Calculated properties

Compound & Space group & Method & Mean free path of electrons at 300 K in r2SCAN, with any correction for spin-orbit coupling [nm] & Phonon-limited resistivity at 300 K in r2SCAN, with any correction for spin-orbit coupling [μΩ cm] \\
\hline
BaSrGa$_{3}$ & Cmcm & phonons alone in r2SCAN, at 300 K & 2.1 & 157.43 \\
CoNi$_{2}$Ga$_{2}$Ge & Cmmm & phonons alone in r2SCAN, at 300 K & 16.5 & 8.94 \\